Simulation summary

When ordered In₀.₅Ga₀.₅P₀.₂₅Sb₀.₂₅As₀.₅ (space group Pm) is calculated with HSE03+SOC, the mean atomic volume is 26.5 A^3/atom.
We ran HISS on Y₂PdPtAu₂Ag₂ (space group C222) and found that its mean atomic volume is 18.8 A^3/atom.